DFT results

| Compound | Space group | Case | Method | Result |
|---|---|---|---|---|
| NaCrSe2 | R-3m | +4.5% shear strain between [0001] and [1-100] | PBEsol | mean distance to the nearest neighbour 2.600 Å; shortest distance from Na to its first shell of neighbours 2.858 Å; longest distance from Na to its first shell of neighbours 3.005 Å |
| monoclinic dilithium sulfate | - | -2.25% uniaxial strain along [010], other dimensions held | r2SCAN | mean distance to the nearest neighbour 1.600 Å; shortest distance from S to its first shell of neighbours 1.477 Å; longest distance from S to its first shell of neighbours 1.482 Å |
| YSc2In2N5 | R-3m | +1% biaxial strain in the (11-20) plane, other dimensions held | PBEsol | mean distance to the nearest neighbour 2.307 Å; shortest distance from N to its first shell of neighbours 2.266 Å; longest distance from N to its first shell of neighbours 2.363 Å |
| Hf2ZrRuN4 | Pmmm | +1.6% biaxial strain in the (001) plane, other dimensions held | r2SCAN | mean distance to the nearest neighbour 2.235 Å; shortest distance from Zr to its first shell of neighbours 2.264 Å; longest distance from Zr to its first shell of neighbours 2.304 Å |